Calculated properties

* hydroxylated (101) face of α-cristobalite SiO₂ with 4.9 OH nm⁻² present as single silanols, band of the umbrella of CH3 bonded to O (mixed with the antisymmetric deformation of CH3 bonded to O; 3 modes per cell) at the reacting site after the step O-H* + Si(nPr)(OMe)3 → O-Si(nPr)(OMe)2* + MeOH, lateral cell size 1.6 nm²: r2SCAN+rVV10 (remark: not checked against measurements; the product may have lower forms) integrated IR absorption intensity per cell, polarised along the surface normal 1.0 km/mol
* a-InGaZnO₄ obtained at a quenching rate of 3 K ps⁻¹, O atom (bonded to 2 Ga and 2 Zn; to 1 In, 1 Ga and 1 Zn without the defect; 2.33 Å from the defect) at interstitial H (charge -1; as a hydroxyl; nearest metals Ga at 2.4 Å, In at 2.6 Å, Ga at 2.7 Å, Ga at 2.9 Å and Zn at 3.1 Å): r2SCAN (remark: such values missed their lab check; a learned potential made the glass; metals trap two of the electrons, and in HSE06 such forms are almost never as stable as charge +1; the sign means little, as η is near 1) C_Q(¹⁷O) -1.94 MHz, quadrupolar asymmetry 0.99
* substitutional N on the O site in amorphous In-Ga-O (In:Ga = 3:1), n-type limit (E_F at the CBM), chemical potentials set by ½N₂ and ½O₂, original first shell of the O site: Ga at 2.01 Å, In at 2.07, 2.08 and 2.28 Å: HISS (remark: a learned potential made the glass; not checked against measurements, and a related check on crystals missed; one site in one model) E_f (q = +1) 5.91 eV, E_f (q = -1) 3.74 eV
* Al-doped Si₃Ge (P-4m2, 2.08% of Ge sites substituted, 2.5×10²⁰ cm⁻³), chemically ordered alloy, periodic neutral impurities, r2SCAN lattice of the undoped host, spin-orbit coupling neglected: TASK on r2SCAN geometries (remark: not checked against measurements) rigid-band Fermi energy measured downward from the valence band edge of the dopant-free host at matched hole density 0.164 eV, N(E_F) of the undoped host with rigid bands at the same hole concentration 2.6e+21 per eV per cm³
* amorphous Ga-Zn oxide (Ga:Zn = 2:1), Zn atom (bonded to 4 O; 3.20 Å from the defect) at an O vacancy holding one H (charge +1; as H on metal; the missing O was bonded to 2 Ga and 2 Zn; nearest metals Ga at 1.8 Å, Zn at 2.1 Å, Ga at 2.4 Å, Zn at 2.6 Å and Ga at 3.4 Å): HSE06 on r2SCAN geometries (remark: such values missed their lab check; a learned potential made the glass) ⁶⁷Zn quadrupolar coupling constant C_Q 33.3 MHz
* CH₃NCH₂–MoSi₂(110) adsorption system (tetragonal substrate, molybdenum/silicon surface termination): rev-vdW-DF2 d(C_ads–Si_surf), shortest 1.94 Å, d(C_ads–Mo_surf), shortest 2.64 Å, d(N_ads–Si_surf), shortest 1.85 Å, d(N_ads–Mo_surf), shortest 2.34 Å, length of the longest C-H bond within the adsorbed species 1.15 Å, r(C–N) within the adsorbate 1.47 Å
* the gas-phase dissociative ionization e⁻ + SO2Cl → SOCl⁺ + O + 2 e⁻: CCSD(T)//ωB97X-D3(BJ) (remark: not checked against measurements) 0 K thermochemical threshold energy 13.05 eV
* CH2 adsorbed on hydroxylated α-Al2O3(0001), with 15.3 bridging OH per nm², coverage 0.73 per nm², intact: RPBE-D3//r2SCAN+rVV10 (remark: not checked against measurements; at best metastable, as a reacted form is lower in r2SCAN+rVV10) adsorption energy E_ads (negative = exothermic) -1.51 eV
* gas-phase dissociative ionization e⁻ + AlMe(dmae) → Al(dmae) + CH3⁺ + 2 e⁻, dmae: 2-dimethylaminoethoxo: ωB97M-V//ωB97X-D3(BJ) (remark: not checked against measurements) 0 K thermochemical threshold energy 11.41 eV
* SiCl(NH₂)₂⁻ + Cl dissociation channel of electron attachment to an isolated SiCl₂(NH₂)₂ molecule: ωB97M-V//ωB97X-D3(BJ) (remark: not checked against measurements) 0 K thermochemical threshold energy 3.36 eV
* (101̄0) surface of β-Si₃N₄ covered by 4.5 NH₂ and 4.5 NH per nm², reaction N-H* + SiMe3(NMe2) → N-SiMe3* + HNMe2 (first ligand exchange), 1.32 nm² slab cell: r2SCAN+rVV10 (remark: not checked against measurements) adsorption energy before reaction (negative if bound) -0.70 eV, reaction energy after desorption of the gaseous product, relative to the separated reactants -0.06 eV, E_rxn at the most stable site found (separated products vs. separated reactants) -0.17 eV, reaction energy ΔE, separated reactants → adsorbed products (before desorption) -0.52 eV, desorption energy of the gaseous product 0.46 eV
* amorphous gallium-zinc oxide (1:1 Ga:Zn), Ga atom (neighbours O at 1.81, 1.85, 1.93 and 1.97 Å; nearest metal Ga at 3.07 Å; 2.13 Å from the defect) at an O vacancy (charge +1; the missing O was bonded to 1 Ga and 3 Zn; nearest metals Zn at 1.9 Å, Zn at 2.0 Å, Zn at 2.1 Å, Ga at 2.1 Å and Ga at 3.2 Å): r2SCAN (remark: not checked against measurements; a learned potential made the glass; this method's Ga and In couplings were 30 to 70% too small in two measured radicals; the isotropic part lacks core polarization; this form is never the stable one in HSE06) ⁶⁹Ga Fermi-contact hyperfine constant 53.0 MHz, principal ⁶⁹Ga hyperfine coupling constant of smallest magnitude 49.4 MHz, ⁶⁹Ga hyperfine principal value (intermediate in magnitude) 50.0 MHz, principal ⁶⁹Ga HFCC (largest in magnitude) 59.7 MHz
* scandium adatom on the aluminum/scandium-terminated (100) face of L1_2-ordered Al₃Sc, non-reconstructed surface, lowest-γ termination: PBEsol + transition-state theory with r2SCAN vibrations (remark: the same calculation in r2SCAN missed its lab check on pure metals' adatoms; uses lower magnetic states in which it wasn't relaxed) log10 of the defect diffusion coefficient in cm²/s at 300 °C -5.7, log10 of the surface diffusion coefficient for mass transport times layer thickness, δD_s in cm³/s, at 100 °C for the stoichiometric crystal -49.4, log10 of the surface diffusion coefficient for mass transport times layer thickness, δD_s in cm³/s, at 300 °C for the stoichiometric crystal -35.4, log10 of the surface diffusion coefficient for mass transport times layer thickness, δD_s in cm³/s, at 400 °C for the stoichiometric crystal -31.5
* Si-doped wurtzite AlN with Si on 6.25% of cation sites and charge-compensating vacancies on 2.08% of cation sites, (0001) epitaxial film, -3% biaxial strain, alloy modeled by one Al₄₄Si₃N₄₈ SQS: r2SCAN+rVV10 (remark: not checked against measurements) lattice constant a 3.002 Å, c lattice parameter 5.043 Å
* reaction Ru(CH2CHCH2)2(cod)(g) + 7 N2H4(g) → Ru(s) + 14 HCN(g) + 18 H2(g), cod: 1,5-cyclooctadiene: r2SCAN+rVV10//rev-vdW-DF2 (remark: this method missed its lab check, putting depositions too far uphill) reaction energy from total electronic energies 19.61 eV, Gibbs free energy of reaction at 200 °C and 1 bar partial pressure of each gas -1.58 eV, Gibbs free energy of reaction at 300 °C and 1 bar partial pressure of each gas -4.99 eV, Gibbs free energy of reaction at 400 °C and 1 bar partial pressure of each gas -8.44 eV
* one He atom on free-standing monolayer 1H-WS2 with two S vacancies, one in each face and as close as they can be: transition-state theory on r2SCAN+rVV10 (remark: not checked against measurements; bonds of the sheet break open; rough, by a factor of ten or more; no tunnelling) log10 of the permeation rate per pore in s⁻¹ from the gas at 1 bar and 25 °C -74.2, log10(A/s⁻¹) for barrier crossing through the sheet, per pore, from the gas at 1 bar and 25 °C 5.6, log10 of the permeation rate per pore in s⁻¹ from the gas at 1 bar and 400 °C -29.2, log10(A/s⁻¹) for barrier crossing through the sheet, per pore, from the gas at 1 bar and 400 °C 6.2